Task: estimate the ωB97X-D3(BJ) result for the gas-phase ligand exchange Ir(acac)(cod) + SiH3N(CH3)2 → Ir(N(CH3)2)(cod) + SiH3OC(CH3)(CHC(CH3)(O)) (acac: acetylacetonate, cod: 1,5-cyclooctadiene).
Answer: Ir-N bond length in the first product (bond formed by the reaction) 1.94 Å, MBO(Ir–N) for the new bond in the first product 0.84 and Hirshfeld charge of Ir in the first product 0.25 e